DFT results

crystal  theory  stretched N-H bond length in the TS geometry (bond breaking) [angstrom]  magnitude of the TS imaginary frequency with the slab atoms held fixed [cm⁻¹]  net Bader charge of the adsorbate at the transition state [e]  ZPVE correction to the forward barrier height [eV]
the reaction Mo(NH)(CO)2* → MoN(CO)2* + H* on Mo/N-terminated β-Mo2N(001)  rev-vdW-DF2  1.39  1238  -1.54  -0.19
Ta(NH)F(ads) → TaNF(ads) + H(ads) on ε-TaN(10-11) (N termination)  rev-vdW-DF2  1.31  1264  0.11  -0.14
NH$_{2}$N* dissociation to NHN* + H* at the (111) surface of rhodium  rev-vdW-DF2  1.42  1278  -0.39  -0.24